First-principles data

We ran GGA-PBEsol on a neutral Cu-on-Ni antisite (site 1 of 3) in CoNi3Cu2Al6 [Amm2] (24-atom cell) and found that its largest shift of a host atom is 0.033 Å.
When a neutral H interstitial in RbCd4P2As [R-3m] (32-atom cell) is calculated with r²SCAN, the largest shift of a host atom is 0.413 Å.
We ran GGA-PBEsol on a neutral Y interstitial in LuYF6 [Fm-3m] (32-atom cell) and found that its largest shift of a host atom is 0.677 Å.
When neutral H in an interstitial position in Ga6NAs4Sb [Cm] (36-atom cell) is calculated with r²SCAN, the largest shift of a host atom is 0.885 Å.